| Crystal | System | Functional | Remark | Result |
|---|---|---|---|---|
| the reaction (CH3)2NNH2* → N(CH3)2* + NH2* on Ru(0001) precovered with 9.8 CO per nm² | 1.02 nm² cell | harmonic transition-state theory on rev-vdW-DF2 | this method missed its lab check on clean surfaces' barriers; the layer rearranges into a higher form than its reference, and a lower one may exist; any barrier to entering the layer is left out; may be too fast, as any rise to the separated fragments isn't counted | log10(reaction probability per collision from the gas) at 300 °C, site blocking by the layer ignored -1.9 |
| Si$_3$H$_8$* → SiH$_3$SiH$_2$SiH$_2$* + H* on Si-terminated NiSi$_2$(111) with 15.6 Si/nm² preadsorbed | slab cell with a surface area of 1.15 nm² | harmonic transition-state theory on RPBE//rev-vdW-DF2 | - | log10 of the reaction probability per gas-surface collision at 300 °C -14.9 |
| reaction Rh(CH2CHCHCH2)(Cp)* → Rh(cyclo[CCHCHCHCH])(CH2CHCHCH2)* + H* on Rh(111) precovered with 5.7 NH per nm² | slab cell with a surface area of 1.57 nm² | harmonic transition-state theory on RPBE//rev-vdW-DF2 | may be too fast, as any rise to the separated fragments isn't counted | log10(reaction probability per collision from the gas) at 300 °C, site blocking by the layer ignored -23.2 |
| *SiH$_3$Cl → *SiH$_2$Cl + *H on the Si/Ti-terminated Ti$_5$Si$_3$(0001) facet | - | harmonic transition-state theory on RPBE//rev-vdW-DF2 | the saddle has no imaginary mode on a rigid slab; the program warned about an electronic state; the barrier may be too low, as DFT didn't follow the whole path; it probably has a faster way to split | log10 of the reaction probability per gas-surface collision at 300 °C 0.0 |
| reaction AlH3(N(CH3)3)* → AlH2(N(CH3)3)* + H* on Al-terminated Al3Ti(110) precovered with 7.1 Br per nm² | slab cell with a surface area of 1.4 nm² | harmonic transition-state theory on optB88-vdW//rev-vdW-DF2 | the same calculation in rev-vdW-DF2 missed its lab check on clean surfaces' barriers; the layer has a lower arrangement that the search missed; the surface itself rearranges; the layer rearranges into a higher form than its reference, and a lower one may exist; the search may have missed a lower arrangement of the layer; may include a further rebuilding of the surface; may be too fast, as any rise to the separated fragments isn't counted | log10(reaction probability per collision from the gas) at 300 °C, site blocking by the layer ignored 0.0 |
| reaction SiCl4* → SiCl3* + Cl* on Ni-terminated δ-Ni2Si(100) (axes b < a < c) precovered with 5.7 Cl per nm² | slab cell with a surface area of 1.05 nm² | harmonic transition-state theory on r2SCAN+rVV10//rev-vdW-DF2 | the same calculation in rev-vdW-DF2 missed its lab check on clean surfaces' barriers; any barrier to entering the layer is left out; DFT didn't follow the whole path; may be too fast, as any rise to the separated fragments isn't counted | log10(reaction probability per collision from the gas) at 300 °C, site blocking by the layer ignored -3.8 |
| the reaction SiH3N(CH3)2* → N(CH3)2* + SiH3* on Si-terminated NbSi2(10-12) precovered with 13.7 Si per nm² | 1.53 nm² cell | harmonic transition-state theory on rev-vdW-DF2 | this method missed its lab check on clean surfaces' barriers; the layer has a lower arrangement that the search missed; the surface itself rearranges | log10 of the reaction probability per gas-surface collision at 300 °C -2.6 |
| bond-breaking step Mo(CH$_2$CHCH$_2$)$_4$* → Mo(CH$_2$CHCH$_2$)$_3$(CH$_2$CHCH)* + hydrogen adatom on molybdenum (110) with a preadsorbed NH density of 9.1 nm⁻² | slab cell with a surface area of 1.75 nm² | harmonic transition-state theory on optB88-vdW//rev-vdW-DF2 | the same calculation in rev-vdW-DF2 missed its lab check on clean surfaces' barriers; the layer has a lower arrangement that the search missed; the layer rearranges into a higher form than its reference, and a lower one may exist; a lower path may have been missed; any barrier to entering the layer is left out; may be too fast, as any rise to the separated fragments isn't counted | log10(reaction probability per collision from the gas) at 300 °C, site blocking by the layer ignored 0.0 |
| the reaction Ni(iPr-amd)2* → Ni(CH3CH(CH2)NC(CH3)NCH(CH3)CH3)(iPr-amd)* + H* on Al/Ni-terminated NiAl(110) precovered with 2.4 CH3 per nm² | 1.64 nm² cell, iPr-amd: N,N'-diisopropylacetamidinate | harmonic transition-state theory on r2SCAN+rVV10//rev-vdW-DF2 | the same calculation in rev-vdW-DF2 missed its lab check on clean surfaces' barriers; any barrier to entering the layer is left out; DFT didn't follow the whole path; may be too fast, as any rise to the separated fragments isn't counted | log10(reaction probability per collision from the gas) at 300 °C, site blocking by the layer ignored 0.0 |
| the reaction SiH3N(CH3)2* → N(CH3)2* + SiH3* on Ni/Si-terminated NiSi(111) precovered with 1.9 (EtCp) per nm² | 1.54 nm² cell | harmonic transition-state theory on optB88-vdW//rev-vdW-DF2 | the same calculation in rev-vdW-DF2 missed its lab check on clean surfaces' barriers; any barrier to entering the layer is left out; may be too fast, as any rise to the separated fragments isn't counted | log10(reaction probability per collision from the gas) at 300 °C, site blocking by the layer ignored -1.7 |
| splitting of surface-bound SiHCl$_3$ into adsorbed SiCl$_3$ and one hydrogen adatom on the silicon-terminated (112) face of tetragonal MoSi$_2$ precovered with 8.1 chlorine atoms per square nanometer | slab cell with a surface area of 1.24 nm² | harmonic transition-state theory on rev-vdW-DF2 | this method missed its lab check on clean surfaces' barriers; the layer has a lower arrangement that the search missed; the surface itself rearranges; the layer rearranges into a higher form than its reference, and a lower one may exist; may include a further rebuilding of the surface; may be too fast, as any rise to the separated fragments isn't counted | log10(reaction probability per collision from the gas) at 300 °C, site blocking by the layer ignored -20.7 |
| CH$_3$CH(CH$_3$)OH* → CH$_3$C(CH$_3$)OH* + H* on Ir(111) precovered with 1.9 hfac nm⁻² | 1.61 nm² cell, hfac: hexafluoroacetylacetonate | harmonic transition-state theory on rev-vdW-DF2 | this method missed its lab check on clean surfaces' barriers; the barrier may be too low, as DFT didn't follow the whole path; any barrier to entering the layer is left out; may be too fast, as any rise to the separated fragments isn't counted | log10(reaction probability per collision from the gas) at 300 °C, site blocking by the layer ignored -0.2 |
| reaction AlH3(N(CH3)3)* → AlH2(N(CH3)3)* + H* on Al-terminated θ-CuAl2(001) precovered with 6.2 I per nm² | slab cell with a surface area of 1.46 nm² | harmonic transition-state theory on r2SCAN+rVV10//rev-vdW-DF2 | the same calculation in rev-vdW-DF2 missed its lab check on clean surfaces' barriers; any barrier to entering the layer is left out; may be too fast, as any rise to the separated fragments isn't counted | log10(reaction probability per collision from the gas) at 300 °C, site blocking by the layer ignored -1.9 |
| SiHCl$_2$–Cl bond-breaking step SiHCl$_3$* → SiHCl$_2$* + Cl* on Si-terminated Mo$_3$Si(110) with 3.0 CO nm⁻² preadsorbed | slab cell with a surface area of 1.35 nm² | harmonic transition-state theory on RPBE//rev-vdW-DF2 | any barrier to entering the layer is left out; DFT didn't follow the whole path | log10(reaction probability per collision from the gas) at 300 °C, site blocking by the layer ignored -8.7 |
| the reaction TaBr5* → TaBr4* + Br* on Si-terminated TaSi2(10-12) precovered with 3.9 N(CH3)2 per nm² | 1.53 nm² cell | harmonic transition-state theory on r2SCAN+rVV10//rev-vdW-DF2 | the same calculation in rev-vdW-DF2 missed its lab check on clean surfaces' barriers; the surface itself rearranges; may be too fast, as any rise to the separated fragments isn't counted | log10(reaction probability per collision from the gas) at 300 °C, site blocking by the layer ignored -1.5 |
| the reaction HF* → F* + H* on Si-terminated C54-TiSi2(111) precovered with 15.4 F per nm² | 1.36 nm² cell | harmonic transition-state theory on r2SCAN+rVV10//rev-vdW-DF2 | the same calculation in rev-vdW-DF2 missed its lab check on clean surfaces' barriers; the layer has a lower arrangement that the search missed; the surface itself rearranges; counts from the reactant's rearranged layer; may include a further rebuilding of the surface | log10(reaction probability per collision from the gas) at 300 °C, site blocking by the layer ignored -2.7 |
| reaction Al(CH3)2Cl* → Al(CH3)Cl* + CH3* on Al-terminated RuAl(100) precovered with 2.5 acac per nm² | 1.61 nm² cell, acac: acetylacetonate | harmonic transition-state theory on rev-vdW-DF2 | this method missed its lab check on clean surfaces' barriers; the saddle has no imaginary mode on a rigid slab; any barrier to entering the layer is left out; may be too fast, as any rise to the separated fragments isn't counted | log10(reaction probability per collision from the gas) at 300 °C, site blocking by the layer ignored -0.7 |
| cleavage of SiHCl$_3$* into SiHCl$_2$* and Cl* on the (100) face of Co/Si-terminated CoSi predosed with 1.3 iPr-amd per square nanometre | 1.56 nm² cell, iPr-amd: N,N'-diisopropylacetamidinate | harmonic transition-state theory on rev-vdW-DF2 | this method missed its lab check on clean surfaces' barriers; any barrier to entering the layer is left out; the saddle is mainly another motion than the bond's breaking | log10(reaction probability per collision from the gas) at 300 °C, site blocking by the layer ignored -0.8 |
| the reaction Al(C2H5)3* → Al(C2H5)2* + C2H5* on Al/Co-terminated CoAl(110) precovered with 17.6 Co per nm² | 0.91 nm² cell | harmonic transition-state theory on r2SCAN+rVV10//rev-vdW-DF2 | the same calculation in rev-vdW-DF2 missed its lab check on clean surfaces' barriers; the barrier may be far too high, as the path may not begin at the reactant's lowest pose; the energy of spin polarization is rev-vdW-DF2's; the barrier may be far too high, as the top wasn't joined to the reactant; the barrier may be too low, as DFT didn't follow the whole path; no saddle, as the path falls straight to the products; the slab's lower magnetic state isn't used; may be too fast, as any rise to the separated fragments isn't counted | log10 of the reaction probability per gas-surface collision at 300 °C 0.0 |
| reaction C6H6* → cyclo[CCHCHCHCHCH]* + H* on Si-terminated tetragonal WSi2(112) precovered with 14.5 Si per nm² | slab cell with a surface area of 1.24 nm² | harmonic transition-state theory on r2SCAN+rVV10//rev-vdW-DF2 | the same calculation in rev-vdW-DF2 missed its lab check on clean surfaces' barriers; the search may have missed a lower arrangement of the layer | log10 of the reaction probability per gas-surface collision at 300 °C -3.0 |
| reaction SiH3CH3* → SiH2CH3* + H* on Si-terminated CoSi2(111) precovered with 2.7 Me-amd per nm² | 1.49 nm² cell, Me-amd: N,N'-dimethylacetamidinate | harmonic transition-state theory on optB88-vdW//rev-vdW-DF2 | the same calculation in rev-vdW-DF2 missed its lab check on clean surfaces' barriers; the layer has a lower arrangement that the search missed; counts from the reactant's rearranged layer; the top may be too high, as its layer is in a higher form than the reactant's | log10(reaction probability per collision from the gas) at 300 °C, site blocking by the layer ignored -8.7 |
| reaction Al(CH3)3* → Al(CH3)2* + CH3* on Al-terminated γ-TiAl(110) precovered with 17.5 F per nm² | slab cell with a surface area of 1.37 nm² | harmonic transition-state theory on rev-vdW-DF2 | this method missed its lab check on clean surfaces' barriers; the layer has a lower arrangement that the search missed; the barrier may be too high, as the path starts above the reactants' lowest state; the surface itself rearranges; the search may have missed a lower arrangement of the layer; may include a further rebuilding of the surface; any barrier to entering the layer is left out | log10(reaction probability per collision from the gas) at 300 °C, site blocking by the layer ignored -4.3 |
| splitting of H$_2$* into 2 H* on RhAl(110) terminated by both Al and Rh, with Cl precoverage of 6.9 per nm² | slab cell with a surface area of 1.01 nm² | harmonic transition-state theory on optB88-vdW//rev-vdW-DF2 | the same calculation in rev-vdW-DF2 missed its lab check on clean surfaces' barriers; any barrier to entering the layer is left out | log10(reaction probability per collision from the gas) at 300 °C, site blocking by the layer ignored -0.5 |